{"compound": "Al3FeSc4", "space_group": "P4/mmm, tetragonal", "system": "ε_biax = +0.8% in the (001) plane", "method": "r2SCAN", "remark": "doubtful", "energy relative to the unstrained cell [meV/atom]": 0.877}
{"compound": "V5Se4", "space_group": "I4/m, tetragonal", "system": "+3% [100] uniaxial strain", "method": "PET-OMAD-S (machine-learned potential)", "energy relative to the unstrained cell [meV/atom]": 5.688, "uniaxial stress, positive in tension [GPa]": 3.948}
{"compound": "K2NiF4-type NiLa2O4", "system": "(001) biaxial strain, ε∥ = +2%, ε⊥ = 0", "method": "PBEsol", "remark": "doubtful", "energy relative to the unstrained cell [meV/atom]": 10.61, "mean in-plane stress, positive in tension [GPa]": 6.597}
{"compound": "NiGe2", "space_group": "C2/m, monoclinic", "system": "-1.5% [100] uniaxial strain", "method": "PET-OMat-S (machine-learned potential)", "energy relative to the unstrained cell [meV/atom]": 1.186, "uniaxial stress, positive in tension [GPa]": -1.638}
{"compound": "In2HfBr2I4", "space_group": "C2/m", "system": "+3% biaxial strain in the (100) plane", "method": "PBEsol", "energy relative to the unstrained cell [meV/atom]": 4.946, "mean in-plane stress, positive in tension [GPa]": 0.670}
{"compound": "Ti2ZrBa3O9", "space_group": "Pmm2, orthorhombic", "system": "(010) biaxial strain, ε∥ = +3%, ε⊥ = 0", "method": "MACE-MPA-0 (machine-learned potential)", "energy relative to the unstrained cell [meV/atom]": 19.68, "mean in-plane stress, positive in tension [GPa]": 6.775}
{"compound": "Ni5Ba6O15", "space_group": "R32, rhombohedral", "system": "ε_biax = -1% in the (10-10) plane", "method": "PET-OMat-S (machine-learned potential)", "energy relative to the unstrained cell [meV/atom]": 1.822, "mean in-plane stress, positive in tension [GPa]": -2.030}
{"compound": "cubic SnK2Cl6", "system": "ε_biax = -2% in the (001) plane", "method": "LDA", "energy relative to the unstrained cell [meV/atom]": 2.263, "mean in-plane stress, positive in tension [GPa]": -0.775}
{"compound": "GaZn2LiS4", "space_group": "I-42m, tetragonal", "system": "ε_biax = -2.4% in the (100) plane", "method": "PBEsol", "energy relative to the unstrained cell [meV/atom]": 6.273, "mean in-plane stress, positive in tension [GPa]": -2.025}
{"compound": "W4Se5Te3", "space_group": "P3m1, trigonal", "system": "ε_biax = +2% in the (0001) plane", "method": "LDA", "energy relative to the unstrained cell [meV/atom]": 10.60, "mean in-plane stress, positive in tension [GPa]": 3.895}
{"compound": "RhV7", "space_group": "I4/mmm, tetragonal", "system": "ε_biax = -2% in the (001) plane", "method": "r2SCAN", "remark": "doubtful", "energy relative to the unstrained cell [meV/atom]": 11.96}
{"compound": "Ni5Si", "space_group": "P-62m", "system": "+0.75% uniaxial strain along [11-20]", "method": "PET-MAD-S 1.6 (machine-learned potential)", "energy relative to the unstrained cell [meV/atom]": 0.400, "uniaxial stress, positive in tension [GPa]": 1.642}